{"compound": "m-HfO2 (-101) slab in vacuum (P21/c, 8 cation layers)", "system": "H2O adsorbed on both faces, 3 per 35 Å² on each", "method": "r2SCAN+rVV10", "remark": "the same calculation in HSE06 missed its lab check; sensitive to the arrangement of H; the k-mesh can miss a band edge", "ionisation energy (from the bulk band edge, mean of both faces) [eV]": 6.30}
{"compound": "m-Hf0.5Zr0.5O2 (001) slab in vacuum (P21/c, 6 cation layers)", "system": "Hf and Zr in alternate planes, 2×1 cell, bare, doped with 1 N for O and 1 F for O per 53 Å² cell, dopants in the middle layers", "method": "one-shot HSE06 on r2SCAN+rVV10 orbitals and geometries", "remark": "not checked against measurements; the k-mesh can miss a band edge", "ionisation energy (face with the higher vacuum level before doping) [eV]": 8.69, "ionisation energy (face with the lower vacuum level before doping) [eV]": 7.79, "electron affinity (face with the higher vacuum level before doping) [eV]": 3.67, "electron affinity (face with the lower vacuum level before doping) [eV]": 2.77, "computed band gap (counting any surface states) [eV]": 5.02}